Computed values

Calculations on orthorhombic ZrMnGa (Imma, #74) with r2SCAN yield a mean net atomic charge of Zr from Bader analysis of 1.14 e, a mean net atomic charge of Mn from Bader analysis of -0.26 e and a mean net atomic charge of Ga from Bader analysis of -0.87 e.
With r2SCAN, we obtain for Pt2Cu3Au2 (C2/m) a mean net atomic charge of Pt from Bader analysis of -0.33 e, a mean net atomic charge of Cu from Bader analysis of 0.34 e and a mean net atomic charge of Au from Bader analysis of -0.18 e.